First-principles data

crystal & space group & case & theory & remark & result \\
\hline
Ga2AlNP2 & Imm2 & at 20 GPa & PBE & - & lowest optical phonon at the zone centre (negative if imaginary) 62.17 cm⁻¹ \\
thortveitite-type In2Ge2O7 & - & +1% uniaxial strain along [001], other dimensions held & PBEsol & - & lowest optical phonon at the zone centre (negative if imaginary) -57.84 cm⁻¹ \\
Ca4BiAs & I4mm, No. 107 & - & MACE-MPA-0 (machine-learned potential) & - & lowest optical phonon at the zone centre (negative if imaginary) 65.28 cm⁻¹ \\
Cs4CaPb3Br12 & Im-3m, No. 229 & - & MACE-MPA-0 (machine-learned potential) & - & lowest optical phonon at the zone centre (negative if imaginary) -28.72 cm⁻¹ \\
Sc2InAlN4 & Cmmm, No. 65 & - & SevenNet-l3i5 (machine-learned potential) & - & lowest optical phonon at the zone centre (negative if imaginary) 128.4 cm⁻¹ \\
orthorhombic CaCl2 & Pnnm & - & PBEsol & doubtful: the cell may not be fully relaxed & lowest optical phonon at the zone centre (negative if imaginary) 16.71 cm⁻¹ \\
Mo3S4Se2 & - & two-dimensional (2D) nanosheet, +1% biaxial strain in its plane & SevenNet-0 (machine-learned potential) & - & lowest optical phonon at the zone centre (negative if imaginary) 72.82 cm⁻¹ \\
Cd2MgMoO6 & I4/m & on the lattice of Sr2MgMoO6 & PBE & - & lowest optical phonon at the zone centre (negative if imaginary) -172.1 cm⁻¹; mean electronic relative permittivity 7.123; long-wavelength refractive index (mean over directions) 2.669 \\